Calculated properties

With PBEsol, we obtain for β-molybdenum monoboride [Cmcm] a thermal pressure coefficient at 300 K (PBEsol) of 5.24 MPa/K.